First-principles data

| Compound | Space group | Case | Method | Remark | Result |
|---|---|---|---|---|---|
| CsCa<sub>2</sub>TaO<sub>5</sub> | Immm, #71 | - | r²SCAN+D3(BJ)-ATM | - | average electron effective mass 0.90 m0 |
| PbB<sub>2</sub>HfS<sub>6</sub> | R-3, #148 | - | DFT-PBEsol | - | average electron effective mass 0.38 m0 |
| HfZrMoRh | P4mm | - | DFT-HSE06 | - | θ<sub>D</sub> from elastic constants 275.3 K |
| ordered In0.2Ga0.2Al0.6P | Imm2, orthorhombic | biaxially strained by +0.5% in the (001) plane | DFT-r2SCAN | without LO-TO splitting | highest phonon wavenumber at q = 0 (without LO–TO splitting) 466 cm^-1 |